Computed values

1. gaseous TiCl2(NH3)⁻, doublet, anion of: amminedichlorotitanium: ωB97M-V//ωB97X-D3(BJ) (remark: a ground state's spin is unsure; spin-contaminated) ΔEel(doublet → quartet) 0.10 eV
2. dissociation of adsorbed NCCN into 2 adsorbed CN on Ir(211): harmonic transition-state theory on rev-vdW-DF2 (remark: this method missed its lab check on barriers) log10 of the rate constant of the forward reaction in s⁻¹ at 200 °C 7.6, log10 of the rate constant of the forward reaction in s⁻¹ at 300 °C 8.7, log10 of the rate constant of the forward reaction in s⁻¹ at 400 °C 9.4, base-10 logarithm of the per-site reverse rate constant in s⁻¹ at 300 °C and unit coverages -3.5
3. amorphous Al2O3 with 7.2 OH per nm², reaction O-H* + Ru(C6H6)(chd) → O-Ru(C6H6)(chd·H)* (Ru(C6H6)(chd) = (benzene)(1,3-cyclohexadiene)ruthenium), 1.11 nm² cell: optB88-vdW//r²SCAN+rVV10 (remark: r2SCAN+rVV10 missed its lab check on barriers; a lower path may exist; one patch of a glass that a learned potential made; other bonds change too; the slab has a lower form) transition-state level, with the zero of energy at the separated reactants -0.28 eV
4. amorphous mixed oxide of indium, gallium and zinc in the atomic proportions 10:1:1, In atom (neighbours O at 2.06, 2.12, 2.17, 2.20, 2.35 and 2.43 Å; nearest metal In at 3.25 Å; 5.93 Å from the defect) at an O vacancy holding one H (charge 0; as H on metal; the missing O was bonded to 4 In; nearest metals In at 1.9 Å, In at 2.3 Å, Zn at 2.6 Å, In at 2.8 Å and In at 2.9 Å): r2SCAN (remark: not checked against measurements; a learned potential made the glass; it may ionize in a larger cell; this method's Ga and In couplings were 30 to 70% too small in two measured radicals; the isotropic part lacks core polarization; this form is never the stable one in HSE06) isotropic part of the ¹¹⁵In hyperfine tensor 114 MHz, principal ¹¹⁵In hyperfine coupling constant of least magnitude 111 MHz, second-strongest principal hyperfine coupling to the indium-115 nucleus 112 MHz, strongest principal hyperfine coupling to the indium-115 nucleus 120 MHz
5. gas-phase reaction e + MoH₄ → MoH₃ + H⁺ + 2e: B2GP-PLYP-D3(BJ)//ωB97X-D3(BJ) (remark: not checked against measurements) thermodynamic threshold (T = 0 K) 15.97 eV
6. vacant O site near the boundary between non-crystalline SiO₂ and non-crystalline InGaZnO₄ (model 2), layer: amorphous SiO₂, distance from interface 2: 0.5 Å, bonded atoms: 1 Si + 2 Zn: HSE06 (remark: one site in one model; includes a wider rearrangement of the stack; not converged with the cell's size; this method missed its lab check) defect level (+2/0) above EV of a-InGaZnO₄ 2.60 eV, E_CBM(a-InGaZnO₄) − ε(+2/0) 0.02 eV, defect level (+2/0) above EV of a-SiO₂ 3.36 eV, E_CBM(a-SiO₂) − ε(+2/0) 4.12 eV
7. single N-for-O substitution in an amorphous oxide with cation composition In:Ga:Zn = 2:1:1, O site, pre-defect bonds 1.86/1.90 Å to Ga and 2.05 Å to In, EF = EC, vs. ½N₂ and ½O₂: r2SCAN (remark: a learned potential made the glass; not checked against measurements, and a related check on crystals missed; a single hole may be bound too weakly; one site in one model) formation energy in charge state 0 4.32 eV
8. C₂H₄* → CH₂CH* + H* on the Si-terminated C54-TiSi₂(111) surface: harmonic transition-state theory on RPBE//rev-vdW-DF2 log10 of the rate constant of the forward reaction in s⁻¹ at 200 °C 5.7, log10 of the rate constant of the forward reaction in s⁻¹ at 300 °C 7.0, log10 of the rate constant of the forward reaction in s⁻¹ at 400 °C 7.9, base-10 logarithm of the per-site reverse rate constant in s⁻¹ at 300 °C and unit coverages 6.9, log₁₀ of the surface reaction probability per collision from the gas phase at 300 °C -9.3
9. pristine Mo(110), ordered monolayer of the phosphonic acid C6H6F9O3P (R-PO(OH)2 → RPO3H* + ½ H2, R = 1H,1H,2H,2H-perfluorohexyl), areal density 2.38 nm⁻², 1-molecule supercell: rev-vdW-DF2 (remark: this kind of calculation missed its lab check; such changes were mostly too negative) overlayer-induced change in work function ΔW -0.02 eV
10. interstitial hydrogen in amorphous indium gallium zinc oxide (In:Ga:Zn = 3:1:1), model 3 (168 atoms/cell): HSE06 (relaxed in HSE06) (remark: a learned potential made the glass; the activation energy is too high, to judge by measurements; corrected for the glass's own relaxation) percolation threshold energy for long-range hopping above the most stable site, charge state +1 1.42 eV
11. amorphous SiO₂ with a surface OH density of 4.1 nm⁻², Cl atom (bonded to Ta; Cl-Ta 2.33 Å; one of 4 alike) of intact adsorbed TaCl5, θ = 0.69 nm⁻²: r²SCAN on r²SCAN+rVV10 geometries (remark: one small patch, and a learned potential made the glass; the surface is metastable, as it has a lower form) net Bader charge of the chlorine atom in the ground state -0.54 e, Bader atomic charge q(Cl) in the core-hole final state, hole charge counted 0.09 e, number of electrons gained by the adsorbate on core-hole formation from Bader analysis, which overestimates the charge transfer 0.07, range (max − min) of Cl 2p3/2 shifts over like atoms in the initial-state approximation 0.20 eV
12. N–O bond cleavage in adsorbed NO, leaving N* and O*, on NiSi₂(111) with Si termination: RPBE//rev-vdW-DF2 (remark: not checked against measurements; the surface itself rearranges) reaction energy for separately adsorbed reactants and products -1.35 eV
13. Co + Zr system (two neutral atoms in free space), lowest electronic state found, interaction energy divided by the bare nuclear Coulomb repulsion: scalar-relativistic r²SCAN (remark: not checked against measurements) ratio of the interatomic potential to the unscreened nuclear Coulomb repulsion at 0.25 Å 0.176, ratio of the interatomic potential to the unscreened nuclear Coulomb repulsion at 0.3 Å 0.138, ratio of the interatomic potential to the unscreened nuclear Coulomb repulsion at 0.35 Å 0.107, ratio of the interatomic potential to the unscreened nuclear Coulomb repulsion at 0.4 Å 0.0851, ratio of the interatomic potential to the unscreened nuclear Coulomb repulsion at 0.45 Å 0.0685, ratio of the interatomic potential to the unscreened nuclear Coulomb repulsion at 0.5 Å 0.0555
14. zinc-blende boron phosphide (space group F-43m), Ti interstitial defect: HSE06 (remark: a lower state may be missing; this method missed its lab check on levels) free-to-bound emission linewidth at 300 K (electron capture in charge state +2) 0.19 eV
15. W(NtBu)2(NMe2)2 adsorbed on amorphous Si3N4 with 4.3 NH2 and 4.3 NH per nm², intact molecule, surface coverage 0.43 nm^-2: r²SCAN+rVV10 (remark: not checked against measurements; partly dissociated, with a bond stretched by over 18%; one small patch, and a learned potential made the glass; the surface is metastable, as it has a lower form; a bond of the surface opens) adsorption energy E_ads (negative = exothermic) -1.43 eV
16. V_O + 2 H near the a-Al₂O₃/a-InGa₃Zn₂O₈ interface, 0.3 Å deep in a-InGa₃Zn₂O₈, measured from interface 1: HSE06 (remark: one site in one model; includes a wider rearrangement of the stack; a lower structure may be missing; not checked against measurements) energy required to remove 2 H as free atoms, with the charge staying at +2 4.63 eV, binding energy of 2 H relative to free atoms (positive = bound), with the Fermi level at the conduction band minimum of amorphous InGa₃Zn₂O₈ 4.63 eV
17. bare m-ZrO₂(-111) with adsorbed CO₂, intact molecule, surface coverage 0.75 nm^-2: rev-vdW-DF2//r²SCAN+rVV10 adsorption energy E_ads (negative = exothermic) -1.07 eV
18. ZnInGaO₄ (indium gallium zinc oxide) (space group R3m), Sc substituting for Zn, ordered host, 1×10²⁰ defects per cm³ in charge state +1, excluding free-carrier scattering: HSE06 (partly with r²SCAN force constants) + T-matrix and Boltzmann transport (remark: the same calculation in r2SCAN missed its lab check on dopants that give free carriers; the defect's scattering is probably a little low; the real, disordered material conducts heat much less well) κL (⊥ c, 300 K) 26.8 W/(m·K), c-axis lattice thermal conductivity κL at 300 K 19.2 W/(m·K)
19. the reaction SiH3N(CH3)2* → SiH2N(CH3)2* + H* on Ni-terminated δ-Ni2Si(100) (axes b < a < c) precovered with 1.3 iPr-amd per nm², 1.57 nm² cell, iPr-amd: N,N'-diisopropylacetamidinate: rev-vdW-DF2 (remark: the layer rearranges into a higher form than its reference, and a lower one may exist) Si-H separation at the saddle point for the dissociating bond 2.19 Å, absolute value of the transition-state imaginary frequency, frozen slab 393 cm-1, Bader charge on the adsorbate in the transition state (net) -0.03 e, ZPE difference between transition state and initial state -0.03 eV
20. gas-phase ion-pair formation e⁻ + InMeF(dmp) → InMe(dmp)⁺ + F⁻ + e⁻, dmp: 3-dimethylaminopropyl: ωB97M-V//ωB97X-D3(BJ) (remark: not checked against measurements) thermodynamic threshold (T = 0 K) 7.04 eV
21. Si2N2O (space group Cmc21), F on O's site next to a vacancy of Si, charge -1, spin 1, about C1 symmetry, nucleus: Si with 1 O at 1.63 Å and 3 N at 1.69 to 1.74 Å, 1.69 Å from the atom with the most spin: DD-PBE0 on HSE06 geometries (remark: the isotropic part lacks core polarization) Fermi-contact hyperfine coupling a for silicon-29 15.7 MHz, ²⁹Si anisotropic HFCC A_aniso (A∥ = A_iso + 2A_aniso) -1.22 MHz
22. otherwise hydrogen-covered 4H-SiC(000-1), reaction CH3* → CH2* + H* (decomposition of an adsorbed fragment; the group's H moves to a surface C atom that is two bonds from its site) at two neighbouring top atoms (C-CH3 and bare C), 0.98 nm² supercell: HSE06-D3(BJ)//r²SCAN+rVV10 (remark: r2SCAN+rVV10 missed its lab check on barriers) activation energy 1.37 eV, activation energy of the reverse reaction 1.54 eV
23. the aqueous cleavage of the Ge-Ge bond of GeH(GeH3)2-GeH3 (a cluster model of germanium) by HF2⁻, 3 further explicit waters, etchant at 1 mol/L, an alternative to the lowest path found, direct path with no adduct: ωB97M-V/C-PCM//B3LYP-D4 (remark: this method missed its lab check; rough, as a constrained structure stands in for a saddle; ωB97M-V's barriers for Ge and SiGe are far above those from measured etch rates) ΔG‡ at 25 °C (maximum rise in G from the reactants or any prior minimum) 172.3 kJ/mol
24. diamond (carbon), W substitutional, charge +2, atom: C with 4 C at 1.52 to 1.63 Å and 1 W at 2.18 Å, 2.2 Å from the defect: r²SCAN ΔSCF (remark: such values missed their lab check) C 1s XPS chemical shift relative to the defect-free host 2.47 eV, initial-state C 1s binding-energy shift with respect to the pristine crystal 2.78 eV, final-state relaxation contribution to the C 1s BE shift from the perfect-lattice value -0.31 eV
25. the gas-phase dissociative electron attachment e⁻ + SF5 → SF4⁻ + F: ωB97M-V//ωB97X-D3(BJ) (remark: not checked against measurements) thermodynamic threshold (T = 0 K) 0.10 eV
26. bare Cu(111), reaction HfCp(NMe2)3 → Hf(C5H5)(NMe2)2* + NMe2* (HfCp(NMe2)3 = (cyclopentadienyl)tris(dimethylamido)hafnium) at a full inhibitor layer of ethanol (bound by EtOH → C2H5O* + ½ H2; 4.7 per nm²), 1.48 nm² cell: r²SCAN+rVV10 (remark: a surface atom is drawn up, over an unknown barrier; an unconfirmed saddle; includes a rearrangement of the surface; the inhibitors move aside, over an unknown barrier) Bader partial charge on the reacting Hf atom in the transition-state structure 2.40 e, Bader partial charge on the reacting N atom in the transition-state structure -1.15 e
27. 4-layer stack of GaS in AbbA BccB CaaC AbbA stacking, atomic planes listed from the bottom, A/B/C for anions and a/b/c for cations: r²SCAN+rVV10 (remark: not checked against measurements) average electrostatic potential at the atoms of layer 2 relative to those of layer 1 (layers numbered from the bottom) -4.2 mV, interlayer electron transfer from layer 1 up to layer 2 0.49 ×10¹² cm⁻², average electrostatic potential at the atoms of layer 3 relative to those of layer 2 (layers numbered from the bottom) -10.4 mV, interlayer electron transfer from layer 2 up to layer 3 0.51 ×10¹² cm⁻², average electrostatic potential at the atoms of layer 4 relative to those of layer 3 (layers numbered from the bottom) -16.6 mV, interlayer electron transfer from layer 3 up to layer 4 0.54 ×10¹² cm⁻²
28. t-HfO₂ (P42/nmc), on a (101) polar-phase template at +3% epitaxial strain, each phase in its own minimum-energy orientation: r²SCAN+rVV10 (remark: not checked against measurements; the tetragonal cell is distorted, and is tetragonal only on average) shortest cell edge in the pseudocubic setting 5.038 Å, intermediate edge length of the pseudocubic cell 5.169 Å, longest edge of the pseudocubic cell 5.189 Å
29. pristine W(110), N atom (bonded to H, N and C, and to W of the surface) of intact adsorbed 1,2,4-triazole, θ = 0.88 nm⁻²: r²SCAN+rVV10 r(N-H) 1.02 Å, d(N–N) 1.46 Å, r(N-C) 1.50 Å, N–W(surf) bond length 2.17 Å, height above the topmost non-hydrogen atom of the adsorbate-free surface 2.1 Å
30. Si(100)-(2×1), with one OH and one H on each dimer, and every OH on the same side of the row, reaction O-[C3H9Si]* + Ru(EtCp)2 → O-Ru(EtCp)* + [C3H9Si]EtCp (Ru(EtCp)2 = bis(ethylcyclopentadienyl)ruthenium) at a full inhibitor layer of (dimethylamino)trimethylsilane (bound by SiMe3(NMe2) + H* → SiC3H9* + C2H7N; 3.4 per nm²), 1.18 nm² cell: ωB97M-V//r²SCAN+rVV10 (remark: not checked against measurements; from a constrained structure, not a true saddle) transition-state level, with the zero of energy at the separated reactants 5.95 eV
31. the reaction CH3CH(CH3)NCH2* → CH3CH(CH3)NCH* + H* on Ni/Si-terminated NiSi(111): RPBE//rev-vdW-DF2 reaction barrier measured from the adsorbed reactant 0.65 eV, energy of the activated complex relative to the reactant in the gas phase -0.63 eV
32. AlB2-type yttrium disilicide, r²SCAN geometry: r²SCAN + SOC (remark: the lattice has imaginary phonons at 295 K in one or more functionals) G/A (ballistic) across (0001) 0.678 ×10¹⁵ S/m², G/A (ballistic) across (10-10) 1.03 ×10¹⁵ S/m², G/A (ballistic) across (11-20) 1.05 ×10¹⁵ S/m², G/A (ballistic) across (10-11) 0.907 ×10¹⁵ S/m²